[LAK] cubic zinc sulfide (remark: doubtful: it includes the strain energy of another functional's geometry): energy per atom referenced to the P3m1 structure = -0.32 meV/atom
[DFT (PBEsol)] BiPbAu (Fddd, No. 70) (remark: doubtful): energy per atom referenced to the P3m1 structure = -33.54 meV/atom
[PET-MAD-S 1.6 (machine-learned potential)] In3Cu (P63/mmc, No. 194): energy per atom referenced to the P3m1 structure = 66.27 meV/atom
[PET-OMAD-S (machine-learned potential)] B3 magnesium sulfide: energy per atom referenced to the P3m1 structure = 1.85 meV/atom
[DFT-LDA] zinc-blende Si0.5Sn0.5: energy per atom referenced to the P3m1 structure = -7.89 meV/atom
[r2SCAN meta-GGA] PbHgSe2 (Pnma): energy per atom referenced to the P3m1 structure = -1.72 meV/atom
[r2SCAN meta-GGA] AgScSe2 (P212121, No. 19): energy per atom referenced to the P3m1 structure = -3.23 meV/atom
[HSE06 hybrid DFT] 4H-silicon carbide, initial symmetry P63mc (remark: doubtful: it includes the strain energy of another functional's geometry): energy per atom referenced to the P3m1 structure = -0.11 meV/atom